First-principles data

DFT-r2SCAN run on Rb2Mg7Mo12O32 in P-3m1 finished: degree of elongation of the equilibrium particle shape = 1, equilibrium morphology flatness = 4.48, percentage of total facet area from the dominant form in the equilibrium morphology = 71 %, average surface energy of the equilibrium crystal shape = 0.56 J m⁻², 5 nm particle formation energy = -2.262 eV/atom
r2SCAN+rVV10 run on Cs5Y6CuSe12 in P-62m finished: degree of elongation of the equilibrium particle shape = 1, equilibrium morphology flatness = 1.21, percentage of total facet area from the dominant form in the equilibrium morphology = 33 %, average surface energy of the equilibrium crystal shape = 0.55 J m⁻², 5 nm particle formation energy = -1.771 eV/atom, particle sphericity from the Wulff construction = 0.91
DFT-r2SCAN run on Li2Ti4N5 in P-3m1 finished: degree of elongation of the equilibrium particle shape = 1, equilibrium morphology flatness = 4.83, percentage of total facet area from the dominant form in the equilibrium morphology = 63 %, average surface energy of the equilibrium crystal shape = 0.55 J m⁻², 5 nm particle formation energy = -1.545 eV/atom, particle sphericity from the Wulff construction = 0.61
r2SCAN+U run on α-Zn3V2O8 finished: degree of elongation of the equilibrium particle shape = 1.08, equilibrium morphology flatness = 1.1, percentage of total facet area from the dominant form in the equilibrium morphology = 41 %, average surface energy of the equilibrium crystal shape = 0.72 J m⁻², 5 nm particle formation energy = -2.021 eV/atom, particle sphericity from the Wulff construction = 0.93